Simulation summary

At the MACE-MPA-0 (machine-learned potential) level, In₂Te (C2/m) shows a volume of 32.0 Å³ per atom. At the LDA level, Ta₂S (P4/nmm) shows a calculated electronic band gap of 0.00 eV. At the r²SCAN level, Al replacing Ga in BaMgZnGa₂ (I4̄m2) (x_Al = 25%) shows a mean density of states in a window of roughly ±0.4 eV centred on EF of 0.462 states/eV per atom. According to WC, the (110) surface of TiIrZnGa (F-43m) (6.5 Å film) (remark: doubtful: it includes the strain energy of another functional's geometry) has an E_surf of 1.62 J/m2.